Computed values

When Sc substituting for Ti (site 2 of 2) in Ti2WMoC3 (space group P1) (1-in-8 replacement) is calculated with GGA-PBEsol, the electronic DOS in a window of about ±0.4 eV centered on the Fermi energy is 0.372 states/eV per atom. When a neutral Mo vacancy defect (site 2 of 2) in ZrMoN2 (space group R-3) (cell size N_atoms = 48) is calculated with DFT-LDA (remark: doubtful: a reported test of magnetic order or of stability may not show what is said of it), the electronic DOS in a window of about ±0.4 eV centered on the Fermi energy is 0.336 states/eV per atom. We ran rev-vdW-DF2 on WHfTe2S2 (space group Cm) and found that its electronic DOS in a window of about ±0.4 eV centered on the Fermi energy is 0.544 states/eV per atom. When P substituting for C in Ti3TaC (space group C2/m) (1-in-6 replacement) is calculated with r²SCAN, the electronic DOS in a window of about ±0.4 eV centered on the Fermi energy is 0.941 states/eV per atom. When Cl substituting for Se (next to 1 Mn and 2 P) in MnPSe4 (space group C2/m) (1-in-24 replacement) is calculated with DFT-LDA, the electronic DOS in a window of about ±0.4 eV centered on the Fermi energy is 0.347 states/eV per atom, the near-EF spin polarization is 19.09 %, the M_tot per cell is 13.74 μ_B and the highest spin moment of any atom is 3.142 μ_B. We ran GGA-PBEsol on Ni2Se3 (space group R-3) and found that its electronic DOS in a window of about ±0.4 eV centered on the Fermi energy is 0.580 states/eV per atom. When Co substituting for Ni (site 2 of 2) in TiNi3Si8 (space group R-3m) (1-in-12 replacement) is calculated with r²SCAN+rVV10, the electronic DOS in a window of about ±0.4 eV centered on the Fermi energy is 0.321 states/eV per atom. When ZrIr2Pd (space group P4/mmm) is calculated with HSE, the electronic DOS in a window of about ±0.4 eV centered on the Fermi energy is 0.502 states/eV per atom. We ran HSE on PtZnAg7 (space group Imm2) and found that its electronic DOS in a window of about ±0.4 eV centered on the Fermi energy is 0.216 states/eV per atom and its mixing energy relative to PtZn8 and PtAg8 in the I4/mmm structure is -16.23 meV atom⁻¹. When a neutral Ni vacancy defect (14-fold site) in Pt2Ni3Al5 (space group P4/mmm) (cell size N_atoms = 40) is calculated with r²SCAN, the electronic DOS in a window of about ±0.4 eV centered on the Fermi energy is 0.376 states/eV per atom. When Zr3TaW8 (space group P3m1) is calculated with GGA-PBEsol, the electronic DOS in a window of about ±0.4 eV centered on the Fermi energy is 0.564 states/eV per atom, the shear modulus (VRH average) is 87.83 GPa, the isotropic Young's modulus in the Voigt–Reuss–Hill (VRH) scheme is 234.4 GPa, the maximum phonon frequency at Γ (simulation cell) is 264.0 cm⁻¹, the mixing energy relative to TaW2 and ZrW2 in the P63/mmc structure is -7.236 meV atom⁻¹ and the polycrystalline Poisson's ratio ν (Hill average) is 0.335. When Nb2VIr5 (space group Amm2) is calculated with r²SCAN, the electronic DOS in a window of about ±0.4 eV centered on the Fermi energy is 0.588 states/eV per atom, the near-EF spin polarization is 16.41 %, the shear modulus (VRH average) is 158.4 GPa, the isotropic Young's modulus in the Voigt–Reuss–Hill (VRH) scheme is 403.6 GPa, the highest spin moment of any atom is 1.658 μ_B and the mixing energy relative to V3Ir5 and Nb3Ir5 in the Amm2 structure is -48.63 meV atom⁻¹.